the product complex of the gas-phase protolysis Sc(MeCp)3 + CH3OH → Sc(CH3O)(MeCp)2 + MeCpH, singlet; MeCpH: 1-methylcyclopentadiene; ωB97X-D3(BJ); r_Sc–C (bond cleaved in the reaction): 2.90 Å; Sc-C Mayer bond order (bond broken by the reaction): 0.27; r_H–O (bond cleaved in the reaction): 2.64 Å; H-O Mayer bond order (bond broken by the reaction): 0.00; Sc–O distance (bond formed in the reaction): 1.92 Å; Sc-O Mayer bond order (bond formed by the reaction): 0.85